Simulation summary

| compound | system | functional | remark | q_S (IAO, ground state) [e] |
|---|---|---|---|---|
| Al₀.₂₅Ga₀.₇₅N(0001) with an overlayer of Al₂O₃ | added S atom (bonded to 3 Al at 2.23 to 2.25 Å; 0.7 Å into the Al0.25Ga0.75N from the interface at the N face (000-1) of Al0.25Ga0.75N) at an N dangling bond (backed by three Al) with S in place of the N (charge 0; 0.7 Å into the Al0.25Ga0.75N from the interface at the N face (000-1) of Al0.25Ga0.75N) in a stack | HSE06 | one small model of the interface; the glass has partly ordered | -0.32 |